Calculated properties

At the HSE06 level, tetragonal Ti$_2$MoSn (P4$_2$/mmc) (remark: doubtful: it includes the strain energy of another functional's geometry) shows a formation energy per atom of -0.2 eV/atom.

At the B1WC level, monoclinic TiSn$_2$S$_4$Se$_2$ (C2/m) shows a calculated electronic band gap of 0.8 eV.

According to PBEsol, orthorhombic Li$_3$Ag$_2$Cu (Amm2) has a volume per atom of 15 Å³/atom.

At the HSE06 level, LaPtPb2Si (I4mm) shows a formation energy per atom of -0.6 eV/atom.

According to PBEsol, hexagonal zirconium digermanide (P6$_2$22) has an incompressibility of 124 GPa.

According to HSE06, La4Pb3 (R-3) (remark: doubtful: this method may have relaxed the cell to another structure than the given one) has a formation energy per atom of -0.8 eV/atom. As measured, La4Pb3 (phase not stated) has a formation enthalpy of -489.1 kJ/mol (direct isoperibol calorimetry).

According to HSE06, orthorhombic IrNi$_3$Cu$_4$ (Cmm2) (remark: doubtful) has a volume per atom of 12 Å³/atom.

According to r2SCAN-L, cubic perovskite potassium tantalate (+0.5% biaxial strain parallel to (110)) (remark: doubtful) has an orientationally averaged effective hole mass (harmonic average) of 1.566 m₀.

According to PBEsol, nickel has a DOS within ~0.2 eV of E$_F$ of 1.666 states/eV per atom, a mean Fermi velocity ⟨v$_F$⟩ of 2.832 10⁵ m/s, a spin polarisation in the vicinity of the Fermi level of -80.31 %, a G$_{VRH}$ of 107.5 GPa, a VRH Young's modulus of 278.5 GPa and a stiffness matrix element C11 of 315.3 GPa. As measured, it has a shear modulus of 76 GPa (electroformed), a Young's modulus of 214 GPa (293 K) and a C11 of 250 GPa (rounded values).

According to HSE06, CuBa2Fe2N3 (C2/c) has a calculated electronic band gap of 1.7 eV.

At the PBEsol level, tetragonal Ba$_2$CoAuN (P4/mmm) (-1% biaxial strain parallel to (001)) shows a DOS within ~0.2 eV of E$_F$ of 0.447 states/eV per atom, a ΔE vs. the undeformed cell of 2.165 meV atom⁻¹ and an average in-plane stress (σ$_{xx}$ + σ$_{yy}$)/2 (tensile > 0) of -1.487 GPa.

According to PBEsol, tetragonal Nd$_2$FeCoO$_6$ (P4/mmm) (external pressure of 15 GPa) (remark: doubtful: the cells may be in different spin or electronic states, so their differences needn't come from the stated change) has a DOS within ~0.2 eV of E$_F$ of 1.103 states/eV per atom and a spin polarisation in the vicinity of the Fermi level of 28.51 %.